First-principles data

the reaction Si3H8* → SiH3SiH2* + SiH3* on Si-terminated Mo3Si(110) precovered with 8.9 Cl per nm² (1.35 nm² cell) was studied in optB88-vdW//rev-vdW-DF2 (remark: the same calculation in rev-vdW-DF2 missed its lab check on clean surfaces' barriers; the layer rearranges into a higher form than its reference, and a lower one may exist; DFT didn't follow the whole path), where its activation energy (E_a) relative to the adsorbed reactant state equals 2.69 eV, its reverse reaction barrier with respect to separately adsorbed products equals 0.97 eV and its TS energy vs. gas-phase reactant equals 2.20 eV.
Within RPBE//rev-vdW-DF2, the reaction CCCHO* → CHCC* + O* on Ir(100) is found to have an activation energy (E_a) relative to the adsorbed reactant state of 0.90 eV.
Within r2SCAN+rVV10//rev-vdW-DF2, the reaction Ru(C6H6)(chd)* → Ru(chd)* + C6H6* on Ru(0001) precovered with 7.5 CO per nm² (1.59 nm² cell, chd: 1,3-cyclohexadiene) (remark: the same calculation in rev-vdW-DF2 missed its lab check on clean surfaces' barriers; the path may rise further; only an estimate, as no saddle converged) is found to have an activation energy (E_a) relative to the adsorbed reactant state of 0.87 eV.
Within r2SCAN+rVV10//rev-vdW-DF2, the reaction CH3OH* → CH2OH* + H* on Rh(111) precovered with 1.9 (Cp) per nm² (1.57 nm² cell) (remark: the same calculation in rev-vdW-DF2 missed its lab check on clean surfaces' barriers; the slab's lower magnetic state isn't used) is found to have an activation energy (E_a) relative to the adsorbed reactant state of 0.60 eV and a reverse reaction barrier with respect to separately adsorbed products of 0.86 eV.
Within rev-vdW-DF2, the reaction Al(EtCp)I* → Al(EtCp)* + I* on Al-terminated Ni2Al3(10-11) (remark: this method missed its lab check) is found to have an activation energy (E_a) relative to the adsorbed reactant state of 0.06 eV.
formation of cyclo[CH₂CH₂CH₂CH₂CH₂CH]* and H* from cyclo[CH₂CH₂CH₂CH₂CH₂CH₂]* on the Pt(111) facet was studied in r2SCAN+rVV10//rev-vdW-DF2 (remark: the same calculation in rev-vdW-DF2 missed its lab check), where its activation energy (E_a) relative to the adsorbed reactant state equals 0.58 eV and its TS energy vs. gas-phase reactant equals -0.36 eV.
the reaction AlHCl* → AlCl* + H* on Al/Cu-terminated η2-CuAl(001) (axes b < c < a) was studied in rev-vdW-DF2 (remark: this method missed its lab check), where its activation energy (E_a) relative to the adsorbed reactant state equals 0.70 eV.
Al(C₂H₅)Cl₂* → Al(C₂H₅)Cl* + Cl* on the Al-terminated D0₂₃ ZrAl₃(110) surface was studied in RPBE//rev-vdW-DF2, where its activation energy (E_a) relative to the adsorbed reactant state equals 0.09 eV and its TS energy vs. gas-phase reactant equals -0.96 eV.
Within optB88-vdW//rev-vdW-DF2, the reaction Ni(iPr-dad)2* → Ni(CH3CH(CH3)NCHCHNC(CH3)CH3)(iPr-dad)* + H* on Ni/Si-terminated NiSi(111) precovered with 0.6 iPr-dad per nm² (1.54 nm² cell, iPr-dad: 1,4-diisopropyl-1,4-diazabutadiene) (remark: the same calculation in rev-vdW-DF2 missed its lab check on clean surfaces' barriers; the layer rearranges into a higher form than its reference, and a lower one may exist) is found to have an activation energy (E_a) relative to the adsorbed reactant state of 0.86 eV.
Within RPBE//rev-vdW-DF2, the reaction Ti(N(CH3)2)2Cl2* → Ti(CH3NCH2)(N(CH3)2)Cl2* + H* on Al-terminated γ-TiAl(110) precovered with 17.5 Al per nm² (in-plane cell area 1.37 nm²) (remark: the barrier may be too high, as the path starts above the reactants' lowest state; the barrier may be too low, as DFT didn't follow the whole path; the reactant is unbound in this method, so this means little) is found to have an activation energy (E_a) relative to the adsorbed reactant state of 0.82 eV.
the reaction CH3CH2I* → CH3CHI* + H* on Mo(110) precovered with 10.7 O per nm² (1.12 nm² cell) was studied in optB88-vdW//rev-vdW-DF2 (remark: the same calculation in rev-vdW-DF2 missed its lab check on clean surfaces' barriers; the layer has a lower arrangement that the search missed; the layer rearranges into a higher form than its reference, and a lower one may exist; further bonds break past the saddle), where its activation energy (E_a) relative to the adsorbed reactant state equals 1.29 eV.
Within r2SCAN+rVV10//rev-vdW-DF2, the loss of one H atom from adsorbed CH₂NHC to the Co/Si-terminated CoSi₂(110) surface, leaving CHNHC* and H* (remark: the same calculation in rev-vdW-DF2 missed its lab check) is found to have an activation energy (E_a) relative to the adsorbed reactant state of 0.46 eV.